Computed values

1. In₄Ga₂P₃As₃ (P3m1), under 2 GPa: HSE06 calculated direct band gap 0.909 eV
2. TaSiGe (P3₂12): PBEsol volume per atom 15.0 Å³ per atom
3. SnHgSeTe (P-6m2): v2-sregTM near-Fermi-level density of states (DOS, window half-width ≈ 0.2 eV) 0.162 states/eV per atom
4. YZn₂SbO₆ (R3): r2SCAN (remark: without LO-TO splitting) highest-frequency Γ mode without LO–TO splitting 704 cm-1